DFT results

With HISS, we obtain for an O dangling bond (backed by one Si) with F in place of the O near the interface of SiO2 on Si0.75Ge0.25(001) strained to Si (5.4 Å into the amorphous SiO2 from interface 1) (remark: one site in one model; shallow levels aren't counted) a charge state stable throughout the band gap of Si<sub>0.75</sub>Ge<sub>0.25</sub> of 0.00 e.